[MACE-MPA-0 (machine-learned potential)] HfTi2TaO8 (Pm): lowest Γ-point phonon frequency excluding acoustic modes (imaginary reported as negative) = 62.01 cm-1
[DFT-PBE] KNbSe2 (P6_3/mmc), (0001) in-plane biaxial strain of -2%: lowest Γ-point phonon frequency excluding acoustic modes (imaginary reported as negative) = 38.03 cm-1
[DFT-PBEsol] WMo3N4 (Fmm2): V/N = 10.0 Å^3/atom
[DFT-PBE] rutile SnO2, (110) in-plane biaxial strain of +1.2%: strain component in the direction normal to (110) = -0.418 %